r2SCAN meta-GGA predicts that the AgSn₄Se₅ (110) surface (#87) (film thickness 13.0 Å) has an electronic DOS in a window of about ±0.2 eV centered on the Fermi energy of 0.327 states/eV per atom.
GGA-PBEsol predicts that a (110)-cut slab of La₂AuGe (around 10 Å in thickness, indices relative to the ordered structure's axes, outermost La exchanged for Y) has an electronic DOS in a window of about ±0.2 eV centered on the Fermi energy of 1.029 states/eV per atom.
GGA-PBEsol gives a (010)-cut slab of Hf₃Ti₂In (thickness ≈ 13 Å, indexed as {110} in the underlying tetragonal cell, Al substituted for the outermost Ti) an electronic DOS in a window of about ±0.2 eV centered on the Fermi energy of 1.304 states/eV per atom.
r2SCAN-L predicts that the ordered Ba₀.₅Sr₀.₅F (112̄0) surface (#166) (film thickness 11.0 Å) has an electronic DOS in a window of about ±0.2 eV centered on the Fermi energy of 0.301 states/eV per atom.